{"formula": "Be2GeSe4", "sg": "I-4", "xc": "TASK", "calculated difference between the minimum direct gap and the fundamental gap with the TASK functional [eV]": 0.49}
{"formula": "Ag2Zn2GeSiTe6", "sg": "P21", "xc": "TASK", "calculated difference between the minimum direct gap and the fundamental gap with the TASK functional [eV]": 0.03}
{"formula": "delafossite CuScO2", "sg": "R-3m", "xc": "TASK", "calculated difference between the minimum direct gap and the fundamental gap with the TASK functional [eV]": 0.00}
{"formula": "Be2SnGeP4", "sg": "I-4", "xc": "TASK", "calculated difference between the minimum direct gap and the fundamental gap with the TASK functional [eV]": 0.33}
{"formula": "NaLiGeP2", "sg": "P2/m", "xc": "TASK", "calculated difference between the minimum direct gap and the fundamental gap with the TASK functional [eV]": 0.05}
{"formula": "SiN2", "sg": "P-6m2", "xc": "TASK", "calculated difference between the minimum direct gap and the fundamental gap with the TASK functional [eV]": 1.24}
{"formula": "CdTi2O5", "sg": "Cmcm", "xc": "TASK", "calculated difference between the minimum direct gap and the fundamental gap with the TASK functional [eV]": 0.10}
{"formula": "ScBr2Cl", "sg": "Immm", "xc": "TASK", "calculated difference between the minimum direct gap and the fundamental gap with the TASK functional [eV]": 0.10}
{"formula": "NaCaMgSbTe", "sg": "P3m1", "xc": "TASK", "calculated difference between the minimum direct gap and the fundamental gap with the TASK functional [eV]": 0.66}
{"formula": "Ca4YAsS4", "sg": "Immm", "xc": "TASK", "calculated difference between the minimum direct gap and the fundamental gap with the TASK functional [eV]": 0.05}
{"formula": "Rh2O3(II)-type indium(III) oxide", "xc": "TASK", "calculated difference between the minimum direct gap and the fundamental gap with the TASK functional [eV]": 0.00}
{"formula": "Ga3AlTeSe3", "sg": "P3m1", "xc": "TASK", "calculated difference between the minimum direct gap and the fundamental gap with the TASK functional [eV]": 0.35}
{"formula": "NaLiBaMgP2", "sg": "Pmc2_1", "xc": "TASK", "calculated difference between the minimum direct gap and the fundamental gap with the TASK functional [eV]": 0.01}
{"formula": "Rb3K3NaMg7H8F13", "sg": "Pmm2", "xc": "TASK", "calculated difference between the minimum direct gap and the fundamental gap with the TASK functional [eV]": 0.64}
{"formula": "ZnTeO3", "sg": "Pnma", "xc": "TASK", "calculated difference between the minimum direct gap and the fundamental gap with the TASK functional [eV]": 0.12}
{"formula": "Zn(NH2)F", "sg": "Pna2_1", "xc": "TASK", "calculated difference between the minimum direct gap and the fundamental gap with the TASK functional [eV]": 0.00}
{"formula": "CaSiTeO6", "sg": "P312", "xc": "TASK", "calculated difference between the minimum direct gap and the fundamental gap with the TASK functional [eV]": 0.32}
{"formula": "Li4Al3NbO8", "sg": "R3m", "xc": "TASK", "calculated difference between the minimum direct gap and the fundamental gap with the TASK functional [eV]": 0.00}
{"formula": "InAlP2", "sg": "I-42d", "xc": "TASK", "calculated difference between the minimum direct gap and the fundamental gap with the TASK functional [eV]": 0.00}
{"formula": "lithium aluminium hydride", "sg": "Cmmm", "xc": "TASK", "calculated difference between the minimum direct gap and the fundamental gap with the TASK functional [eV]": 1.45}
{"formula": "Hf2ZrN4", "sg": "Cmcm", "xc": "TASK", "calculated difference between the minimum direct gap and the fundamental gap with the TASK functional [eV]": 0.25}
{"formula": "magnesium germanium nitride", "sg": "P-4m2", "xc": "TASK", "calculated difference between the minimum direct gap and the fundamental gap with the TASK functional [eV]": 0.05}
{"formula": "zinc-blende silicon carbide", "xc": "TASK", "calculated difference between the minimum direct gap and the fundamental gap with the TASK functional [eV]": 3.55}
{"formula": "InAlO2", "sg": "Fd-3m", "xc": "TASK", "calculated difference between the minimum direct gap and the fundamental gap with the TASK functional [eV]": 0.27}